crystal, case, functional, remark, result
amorphous oxide with a metal composition of In:Ga:Zn = 5:1:3, "Zn atom (bonded to 4 O at 1.97 to 2.00 Å), defect-free, melt-quenched sample 5", r2SCAN, "such values missed their lab check; a learned potential made the glass; the sign means little, as η is near 1", QCC C_Q for Zn-67 17.4 MHz; EFG asymmetry parameter η 0.98
sapphire (aluminum oxide), "C_O-Hᵢ complex, spin magnetic moments of 1 and 0 μB in charge states -2 and -3, respectively", HSE06, one charge is never the lowest (negative U); the pair isn't bound at some charges; such energies were too low in their lab check, vertical emission energy for radiative capture of an electron by the defect in charge state -2 0.32 eV; vertical electron photoionization energy of the defect in charge state -3 4.99 eV; vertical emission energy for recombination of a valence band hole with the defect in charge state -3 3.12 eV; vertical photoionization energy for hole emission from charge state -2 7.80 eV